HfZrO4 [Pc], Y on Zr's site next to a vacancy of O, an ordered alloy, in its lowest form at each charge / HSE06 (remark: not checked against measurements) / (+/0) level relative to the valence band maximum: 3.88 eV / linear pressure coefficient of ε(+1/0) − E$_{VBM}$: -6 meV/GPa / ∂(E$_{CBM}$ − ε(+1/0))/∂P: 17 meV/GPa
amorphous GaZnO_x (Ga/Zn = 2/1), Zn atom (bonded to 4 O; 3.45 Å from the defect) at an O vacancy with one H 2.6 Å away (charge -1; as H on metal; the missing O was bonded to 3 Ga; the metals nearest to the vacant site are Ga at 1.4 Å, Ga at 1.6 Å, Ga at 2.2 Å, Ga at 3.4 Å and Zn at 3.4 Å) / r²SCAN (remark: such values missed their lab check; a learned potential made the glass; metals trap two of the electrons) / ⁶⁷Zn quadrupolar coupling constant C_Q: -19.2 MHz / EFG asymmetry parameter η: 0.88
corundum (alumina), C–La complex (CAl–LaAl), charge +2, spin 1/2, about C1 symmetry, nucleus: Al with 5 O at 1.79 to 1.97 Å, 2.69 Å from the atom with the most spin / HSE06 (remark: the isotropic part lacks core polarization) / aluminum-27 A-tensor principal value closest to zero: -10.1 MHz / aluminum-27 A-tensor principal value ranked second by magnitude: -11.6 MHz / ²⁷Al principal hyperfine constant A$_{ii}$ (largest in magnitude): -12.8 MHz
reaction Al(CH3CH(CH2)CH3)3* → Al(CH3CH(CH2)CH3)2* + CH3CH(CH2)CH3* on Al-terminated θ-CuAl2(001) precovered with 1.6 Me-amd per nm², 1.83 nm² cell, Me-amd: N,N'-dimethylacetamidinate / r²SCAN+rVV10//rev-vdW-DF2 (remark: the same calculation in rev-vdW-DF2 missed its lab check on clean surfaces' barriers) / activation energy from the adsorbed reactant: 0.13 eV / energy of the activated complex relative to the reactant in the gas phase: -1.25 eV
SiH2(NEt2)2 adsorbed on bare bixbyite In2O3(111), molecularly adsorbed at 0.56 per nm² / r²SCAN+rVV10 (remark: at best metastable, as a reacted form is lower in r2SCAN+rVV10) / shortest bond from adsorbate N to surface In: 2.28 Å / shortest bond from adsorbate Si to surface O: 1.73 Å / largest change in Si-N bond length on adsorption: 0.225 Å / largest change in C-N bond length on adsorption: 0.029 Å / largest change in Si-H bond length on adsorption: 0.017 Å
2H-aluminum nitride, Mg–H complex ($\mathrm{Mg_{Al}}$–$\mathrm{H_{i}}$), charge 0, Cs symmetry, local vibrational mode: the highest of 3, mainly a stretch of N-H / r²SCAN / H→D isotope shift of the defect's harmonic vibrational frequency: -876.3 cm-1 / H/D wavenumber ratio in the harmonic approximation on deuteration of the defect: 1.370 / change in harmonic vibrational frequency upon ¹⁵N labeling of one ¹⁴N located 1.03 Å from the H of the defect: -6.8 cm-1
amorphous InZnO_x (In/Zn = 1/3), O atom (bonded to 5 Zn; to 4 Zn without the defect; 2.53 Å from the defect) at an O vacancy with one H 2.2 Å away (charge -1; as H on metal; the missing O was bonded to 1 In and 3 Zn; the metals nearest to the vacant site are Zn at 1.6 Å, In at 1.9 Å, Zn at 2.1 Å, Zn at 2.2 Å and Zn at 3.2 Å) / LAK on r²SCAN geometries (remark: such values missed their lab check; a learned potential made the glass; the structure isn't a minimum in HSE06; it may ionize in a larger cell; metals trap two of the electrons, and in HSE06 such forms are almost never as stable as charge +1) / ¹⁷O quadrupole coupling constant (C_Q): 1.51 MHz
La-substituted m-phase HfO$_{2}$ (P21/c) with a La cation fraction of 6.25% and a compensating O-vacancy fraction of 1.56%, 0% biaxial strain relative to the polar phase's (001) plane, lowest-energy orientation for this phase, one Hf$_{30}$La$_{2}$O$_{63}$ SQS cell / r²SCAN+rVV10 / mean Z* of La: 4.30 e / mean Z* of Hf: 5.12 e / mean Z* of O: -2.57 e
Ta [P42/mnm], B migration by the interstitial mechanism / RPBE on rescaled r²SCAN geometries (remark: the same calculation in r2SCAN missed its lab check on diffusivities) / activation barrier for 3D migration neglecting zero-point vibrational energy: 1.01 eV / energy barrier to diffusion in 3D with zero-point vibrational energy from r2SCAN: 0.98 eV
reaction Ir(C2H4)2Cp(g) + 5/6 chd(g) → Ir(s) + 25/18 C6H6(g) + 17/6 C2H4(g), chd: 1,3-cyclohexadiene / RPBE//rev-vdW-DF2 (remark: this method missed its lab check, putting depositions too far uphill) / electronic reaction energy ΔE$_{r}$: -1.15 eV / ΔG at 200 °C with each gas at 1 bar: -3.01 eV / ΔG at 300 °C with each gas at 1 bar: -3.37 eV / ΔG at 400 °C with each gas at 1 bar: -3.73 eV
β-Si$_{3}$N$_{4}$(0001) with surface densities of 6.0 NH$_{2}$/nm² and 6.0 NH/nm², etch step (*N)2(*NH)Si(NH2) + HF(g) + H2O(g) → (*N)2SiF(NH2)···*NH2 + H2O(g) (HF adding across the Si-N back bond (to *NH), with H2O as the proton's relay), lateral cell area of 1.50 nm² / RPBE//r²SCAN+rVV10 (remark: not checked against measurements; a better way to the gas may need less) / E$_{des}$ of the gaseous product: 0.20 eV
Ni(N,N,N',N'-tetramethylethylenediamine)Cl$_{2}$* + Al(CH$_{3}$)$_{3}$* → Ni(N,N,N',N'-tetramethylethylenediamine)Cl* + Al(CH$_{3}$)$_{3}$Cl* on Al-terminated NiAl(100), tmeda: tetramethylethylenediamine / harmonic transition-state theory on RPBE//rev-vdW-DF2 (remark: a bond is so stretched that an adsorbate may be little more than its pieces; the barrier may be far too high, as the path may not begin at the reactant's lowest pose; only an estimate, as no saddle converged) / base-10 logarithm of the per-site reverse rate constant in s⁻¹ at 300 °C and unit coverages: 8.5
β-Ga2O3 [C2/m], Be on Ga's site next to Ca on Ga's site, charge -1, spin 1/2, on the Ga site with 4 O at a mean 1.84 Å and the Ga site with 6 O at a mean 2.00 Å, about C1 symmetry, nucleus: Ca with 6 O at 2.15 to 2.35 Å, part of the defect, 2.33 Å from the atom with the most spin / r²SCAN on HSE06 geometries / eQV_zz/h for ⁴³Ca: -3.89 MHz / spin density integrated over the atom's Voronoi cell: -0.001 electrons
Si2=N• dangling bond near the Si$_{3}$N$_{4}$/Si(001) interface, a-Si$_{3}$N$_{4}$ side of interface 2, d = 3.3 Å / TASK (remark: one site in one model; one charge is only metastable; the glass itself may hold the carrier; the same calculation in HSE06 missed its lab check) / (0/-1) charge transition level above the Si VBM: -0.75 eV
amorphous GaZnO_x (Ga/Zn = 5/1), Ga atom (with a share of the trapped electrons; neighbours O at 1.87, 1.90 and 1.91 Å; nearest metal Ga at 2.65 Å; 1.56 Å from the defect) at an O vacancy (charge 0; the missing O was bonded to 3 Ga; nearest metals Ga at 1.5 Å, Ga at 1.6 Å, Ga at 2.2 Å, Ga at 3.1 Å and Zn at 3.5 Å) / HSE06 on r²SCAN geometries (remark: such values missed their lab check; a learned potential made the glass) / ⁷¹Ga quadrupole coupling constant (C_Q): -17.5 MHz / EFG asymmetry parameter η: 0.66
α-cristobalite SiO$_{2}$ (101) slab, NH$_{2}$ coverage 4.9 nm⁻², etch step (*O)3Si(NH2) + HF(g) → (*O)3SiF + NH3(g) (HF replacing NH2, with a neighbouring group of the surface as the proton's relay), periodic slab with a lateral area of 1.63 nm² / rev-vdW-DF2//r²SCAN+rVV10 (remark: not checked against measurements; the surface is metastable, as it has a lower form) / binding energy of the reactant to the surface (negative if bound): -0.65 eV / relative energy of the separated products (separated reactants = 0): -0.75 eV / reaction energy from separated reactants to adsorbed products: -1.02 eV / desorption energy of the gas-phase product: 0.27 eV
wurtzite gallium nitride, Mn–vacancy complex (MnGa–VN), charge state -1, total spin 2, approximate point group C1 / DD-PBE0 on HSE06 geometries (remark: may be spin-contaminated) / N↑ − N↓ summed over all Ga atoms: -0.25 electrons / N↑ − N↓ summed over all Mn atoms: 4.21 electrons / N↑ − N↓ summed over all N atoms: 0.04 electrons
a single F adatom on Al(100) / transition-state theory on r²SCAN+rVV10 (remark: this method missed its lab check on barriers) / k$_{hop}$ per path along the easiest direction (T = 25 °C): 1.5e+09 s⁻¹ / k$_{hop}$ per path along the easiest direction (T = 100 °C): 8.7e+09 s⁻¹ / k$_{hop}$ per path along the easiest direction (T = 250 °C): 6.4e+10 s⁻¹ / k$_{hop}$ per path along the easiest direction (T = 400 °C): 1.9e+11 s⁻¹
AlN with 8.33% of anion sites occupied by As, in the layered hexagonal form held flat, supercell of Al$_{48}$N$_{44}$As$_{4}$, σ$_{ij}$ = 0 for all components / r²SCAN+rVV10 / effective coordination number of aluminum: 4.4 / average bond distance of Al to its bonded neighbors: 1.964 Å / effective coordination number of nitrogen: 4.7 / average bond distance of N to its bonded neighbors: 1.961 Å / effective coordination number of arsenic: 4.7 / average bond distance of As to its bonded neighbors: 2.367 Å
dissociation step H$_{2}$(a) → 2 H(a) over Rh(211) with a Cp ligand density of 2.2 nm⁻², simulation cell of 1.78 nm² in the surface plane / rev-vdW-DF2 (remark: not checked against measurements; the layer rearranges into a higher form than its reference, and a lower one may exist; it may split as it lands) / energy change of the surface reaction, each species adsorbed on its own: -0.79 eV
reaction Ru(tmm)(CO)3* → Ru(CO)3* + tmm* on Al/Ru-terminated RuAl(110), tmm: trimethylenemethane / optB88-vdW//rev-vdW-DF2 (remark: the same calculation in rev-vdW-DF2 missed its lab check; DFT didn't follow the whole path) / energy of the activated complex relative to the reactant in the gas phase: -2.62 eV
first transition state in ScN etching by aqueous HF with H$_{3}$O⁺, modeled as Sc-N bond breaking in the ScCl$_{2}$(H$_{2}$O)-NHSc(OH)$_{2}$(H$_{2}$O) cluster, 3 further explicit waters, etchant at 1 mol/L, its parts already together, a path on which the metal first binds the new group; at this point: Sc-F forms / B3LYP-D4/C-PCM / Sc–N_LG distance (LG: leaving group): 2.194 Å / imaginary-mode frequency ν$_{i}$ (magnitude): 127 cm-1 / Sc-F distance (forming bond): 2.733 Å / angle between the incoming and leaving groups at the reaction center: 78 °
added Mo atom in a-Ta$_{3}$N$_{5}$, defect charge +3, E$_{F}$ at mid-gap, mean over cells (lowest-energy site in each) / HSE06 on r²SCAN geometries (remark: not checked against measurements; a learned potential made the glass) / solution energy relative to a free molybdenum atom: -7.61 eV
Si$_{2}$H$_{6}$* → 2 SiH$_{3}$* over I-covered, Si-terminated NbSi$_{2}$(10$\bar{1}$2) at an I density of 5.2 nm⁻², simulation cell of 1.53 nm² in the surface plane / harmonic transition-state theory on optB88-vdW//rev-vdW-DF2 (remark: the same calculation in rev-vdW-DF2 missed its lab check on clean surfaces' barriers; the surface itself rearranges; an adsorbed state may be short-lived; the layer rearranges into a higher form than its reference, and a lower one may exist; no saddle, and the path may rise further) / log10 of the forward rate coefficient in s⁻¹ at 200 °C: -7.3 / log10 of the forward rate coefficient in s⁻¹ at 300 °C: -4.3 / log10 of the forward rate coefficient in s⁻¹ at 400 °C: -2.1